[DFT-r2SCAN] monoclinic Ir₂Ru₂Si₃P (P2₁/c): K_0 = 238 GPa
[DFT-HSE06] monoclinic YLaI₄Br₂ (C2): E_form = -1.84 eV per atom